formula	symmetry	case	theory	remark	result
SiH<sub>4</sub>(a) → SiH<sub>3</sub>(a) + H(a) on the Si-terminated (111) face of NiSi<sub>2</sub>	-	-	rev-vdW-DF2	this method missed its lab check	activation barrier relative to the adsorbed reactant 0.81 eV; transition-state energy referenced to the vapor-phase reactant 0.61 eV
added Mo atom in a-La<sub>2</sub>O<sub>3</sub>	-	+5 charge state, Fermi level at the middle of the gap, averaged over supercells using the most stable site in each	r²SCAN	not checked against measurements; a learned potential made the glass; the glass settled further in some cells	E<sub>sol</sub> (ref. bulk Mo) -0.07 eV; insertion energy relative to an isolated Mo atom -5.69 eV
HZO (HfZrO<sub>4</sub>)	Pc	gallium-hydrogen pair (Ga<sub>Hf</sub>–H<sub>i</sub>), polar orthorhombic phase, Hf and Zr in alternate (001) planes, charge -2, C1 symmetry, local vibrational mode: the 3rd highest of 3	r²SCAN	the structure may be metastable in r2SCAN	fraction of the mode's kinetic energy localized on the defect's H atom 0.91; fraction of the mode's kinetic energy on one O atom 2.13 Å from the defect H atom 0.04; fraction of the mode's kinetic energy on one O atom 2.30 Å from the defect H atom 0.02
H-terminated Si(111) with one H per top-layer Si atom	-	etch step (*Si)GeHF2 → *SiF + GeHF(g) (GeHF leaving), surface area of 1.15 nm² per cell	r2SCAN+rVV10	-	ΔZPE‡ -0.05 eV; zero-point vibrational energy correction to the reaction energy, final state the separated products -0.08 eV